At the r2SCAN meta-GGA level, a neutral Co vacancy (next to 10 Co and 2 Rh) in tetragonal Co8Rh (No. 139) (in the rhodium-rich limit, using a cell of 27 atoms) shows an E_form of 1.64 eV. According to DFT (PBEsol), the (001) surface of cubic PdPS (No. 198) (5.8 Å thick) has an average DOS within approximately ±0.2 eV of the Fermi level of 0.395 states/eV per atom. At the HSE06 hybrid DFT level, a neutral Y vacancy (site 1 of 4) in Y4ScSe7 (Cm) (36-atom cell) shows an average DOS within approximately ±0.4 eV of the Fermi level of 0.003 states/eV per atom. According to HSE06 hybrid DFT, monoclinic In2Cu2MgS5 (No. 8) has a calculated bandgap energy of 1.30 eV. According to HSE06 hybrid DFT, a neutral C vacancy in Ge5Si2C (Cmm2) (32-atom cell) (remark: doubtful: a label or description may not fit the structure that was computed) has an average DOS within approximately ±0.4 eV of the Fermi level of 0.129 states/eV per atom. At the r2SCAN meta-GGA level, monoclinic Hf5ScC6 (No. 12) shows a cell volume per atom of 12.5 Å³/atom. At the DFT-LDA level, neutral Ta on the vanadium site in rhombohedral NiV3Ta2 (No. 166) (24-site supercell) shows an average DOS within approximately ±0.4 eV of the Fermi level of 1.120 states/eV per atom. According to r2SCAN meta-GGA, Ba-site La (4-fold site) in orthorhombic Ga2Ba5Sb (No. 69) (1-in-20 replacement) has an average DOS within approximately ±0.4 eV of the Fermi level of 0.844 states/eV per atom.